Crystal, Space group, Case, Method, Remark, Result
wurtzite silicon carbide, -, -0.5% (0001) biaxial strain, PET-OMat-S+D3(BJ) (machine-learned potential), -, strain energy per atom 1.006 meV/atom; half-trace of the in-plane stress tensor (compression negative) -3.175 GPa
tetragonal Ge2 Hf1 O8 Zr1, I-4, +1.6% (001) biaxial strain, MACE-MPA-0+D3(BJ) (machine-learned potential), -, strain energy per atom 7.001 meV/atom; half-trace of the in-plane stress tensor (compression negative) 6.526 GPa
zinc aluminate spinel, Fd-3m, -1.2% (001) biaxial strain, rigid-ion Morse (force field), -, strain energy per atom 1.991 meV/atom; half-trace of the in-plane stress tensor (compression negative) -2.904 GPa
tetragonal Eu1 Ge2 Zn2, P4/nmm, +3% (110) biaxial strain, PET-OMat-S (machine-learned potential), -, strain energy per atom 12.06 meV/atom; half-trace of the in-plane stress tensor (compression negative) 3.079 GPa
Al5 In1 Se3 Te3, -, "two-dimensional (2D) nanosheet, biaxial strain ε_∥ = +4%", MACE-MPA-0 (machine-learned potential), -, "strain energy per atom 22.67 meV/atom; average in-plane stress σ_2D (+ tensile, − compressive) 2.420 N/m"
cubic indium(III) arsenide, F-43m, [001] axis strained uniaxially by -1%, PET-OMAD-S (machine-learned potential), -, strain energy per atom 0.400 meV/atom; axial stress under uniaxial loading (tensile positive) -0.448 GPa
hexagonal As1 O7 Sb1 Si1, P63, +0.8% (11-20) biaxial strain, PET-MAD-S 1.6 (machine-learned potential), -, strain energy per atom 0.870 meV/atom; half-trace of the in-plane stress tensor (compression negative) 1.277 GPa
orthorhombic Mo1 Si6 W2, C222, -1% (001) biaxial strain, PET-OMAD-S+D3(BJ) (machine-learned potential), -, strain energy per atom 3.634 meV/atom; half-trace of the in-plane stress tensor (compression negative) -4.662 GPa
rhombohedral Bi1 Sb3 Se3 Te3, R3m, "(001) plane strained biaxially by -2.25%, remaining dimensions unchanged", r2SCAN+D3(BJ), -, strain energy per atom 10.74 meV/atom; half-trace of the in-plane stress tensor (compression negative) -2.627 GPa
trigonal Cd1 Hg1 S1 Te1, P3m1, -0.5% (0001) biaxial strain, vdW-DF-C09, -, strain energy per atom 0.331 meV/atom; half-trace of the in-plane stress tensor (compression negative) -0.340 GPa
CsPbSnI5, Fmmm, +0.5% uniaxial strain along [010], DFT (PBE), -, strain energy per atom 0.069 meV/atom; axial stress under uniaxial loading (tensile positive) 0.107 GPa
monoclinic ordered GeS0.25Se0.75, Pm, [100] axis strained uniaxially by +2.4%, r2SCAN meta-GGA, doubtful: it includes the strain energy of another functional's geometry, strain energy per atom -1.764 meV/atom